{"compound": "clean MgO(100)", "system": "C atom (in C5HF6O2; bonded to O and 2 C; one of 2 alike) of reacted hexafluoroacetylacetone (enol) (split into C5HF6O2 (on Mg) and H (on O)), coverage 0.71 × 10¹⁴ cm⁻²", "method": "r2SCAN+rVV10", "remark": "other products may be lower", "bond length C-O [Å]": 1.24, "shortest bond length C-C [Å]": 1.41, "longest bond length C-C [Å]": 1.55, "height above the adsorbate-free surface's top heavy atom [Å]": 2.5}
{"compound": "HfZrO4", "space_group": "Pc", "system": "C on O's site next to a vacancy of O, polar orthorhombic phase, Hf and Zr in alternate (001) planes, charge +3, at a 3-fold site of O, C1 symmetry", "method": "r2SCAN meta-GGA", "bond length C-O (at the defect) [Å]": 1.406, "net spin moment [μB]": 1}
{"compound": "clean (0001) surface of hexagonal La2O3", "system": "C atom (bonded to O and Mo; one of 4 alike) of intact adsorbed Mo(CO)6, coverage 0.83 × 10¹⁴ cm⁻²", "method": "r2SCAN+rVV10", "remark": "a bond of the surface opens", "bond length C-O [Å]": 1.15, "bond length C-Mo [Å]": 2.03, "height above the adsorbate-free surface's top heavy atom [Å]": 2.7}
{"compound": "pristine (-111) facet of m-ZrO2", "system": "C atom (bonded to O, and to Zr of the surface) of intact adsorbed CO, coverage 0.75 × 10¹⁴ cm⁻²", "method": "r2SCAN+rVV10", "bond length C-O [Å]": 1.12, "bond length C-Zr (to the surface) [Å]": 2.56, "height above the adsorbate-free surface's top heavy atom [Å]": 1.3}
{"compound": "clean GaAs(110)", "system": "C atom (bonded to O and 2 C, and to As of the surface) of intact adsorbed hexafluoroacetylacetone (enol), coverage 0.74 × 10¹⁴ cm⁻²", "method": "r2SCAN+rVV10", "bond length C-O [Å]": 1.42, "shortest bond length C-C [Å]": 1.49, "longest bond length C-C [Å]": 1.53, "bond length C-As (to the surface) [Å]": 2.05, "height above the adsorbate-free surface's top heavy atom [Å]": 1.4}
{"compound": "pristine Cu(100)", "system": "C atom (in CO; bonded to O, and to 4 Cu of the surface) of the adsorbed product of the step CoCp(CO)2 → Co(C5H5)(CO)* + CO*, coverage 0.99 × 10¹⁴ cm⁻²", "method": "r2SCAN+rVV10", "remark": "the product may have lower forms", "bond length C-O [Å]": 1.18, "shortest bond length C-Cu (to the surface) [Å]": 1.97, "longest bond length C-Cu (to the surface) [Å]": 2.45, "height above the adsorbate-free surface's top heavy atom [Å]": 1.3}
{"compound": "hydroxylated anatase TiO2 (001) facet with 4.7 singly coordinated OH groups per nm²", "system": "C atom (bonded to O and 2 C; one of 2 alike) of intact adsorbed acetylacetone (enol), coverage 0.78 × 10¹⁴ cm⁻²", "method": "r2SCAN+rVV10", "remark": "the real surface's full reconstruction is left out", "bond length C-O [Å]": 1.28, "shortest bond length C-C [Å]": 1.41, "longest bond length C-C [Å]": 1.49, "height above the adsorbate-free surface's top heavy atom [Å]": 1.4}
{"compound": "pristine Pt(111)", "system": "C atom (in C4O4W; bonded to O and W; one of 4 alike) of the adsorbed product of the step W(CO)5* → W(CO)4* + CO* (earlier: W(CO)6 dissociates at its bond to CO), coverage 0.94 × 10¹⁴ cm⁻²", "method": "r2SCAN+rVV10", "remark": "the program warned about the relaxation's electronic state; the product may have lower forms", "bond length C-O [Å]": 1.14, "bond length C-W [Å]": 2.01, "height above the adsorbate-free surface's top heavy atom [Å]": 3.7}